Calculated properties

BaIrIn2 (R3m), substitutional Ge impurity at the In site (site 2 of 2), 1 of 16 replaced by r2SCAN meta-GGA → density of states within about 0.4 eV of the Fermi level 0.511 states/eV per atom
CrRh3 (Pm-3m) by r²SCAN+SOC → density of states within about 0.4 eV of the Fermi level 1.039 states/eV per atom, largest spin moment on one atom 2.921 μB, largest orbital moment on one atom, in size 0.041 μB
Sr (Im-3m) by PBEsol+D3(BJ) → density of states within about 0.2 eV of the Fermi level 1.383 states/eV per atom, mean Fermi velocity 2.591 10⁵ m/s
SrZnBi2 (I4/mmm) by DFT (PBEsol) (remark: doubtful: it relaxed to a cell whose proportions differ from the given one's by over 8%) → density of states within about 0.4 eV of the Fermi level 0.263 states/eV per atom
Cr2Pt9Cu (P4/mmm), substitutional Mo impurity at the Cr site, 1 of 8 replaced by DFT (PBEsol) → density of states within about 0.4 eV of the Fermi level 1.062 states/eV per atom, spin polarisation near the Fermi level 36.19 %, net spin moment of the cell 17.56 μB, largest spin moment on one atom 2.643 μB
CaZn2Al2 (P4/nmm) by SCAN → density of states within about 0.4 eV of the Fermi level 0.319 states/eV per atom
V3GaO8 (P1), substitutional Se impurity at the O site (site 6 of 8), 1 of 24 replaced by DFT (PBEsol) → substitution energy 4.8 eV
laitakarite (Bi4Se3) (R-3m), Cl substituting for Se (3-fold site), 1 in 12 by HSE06+D3(BJ) (remark: doubtful: the k-mesh, or the interpolation on it, may be too coarse) → substitution energy 0.1 eV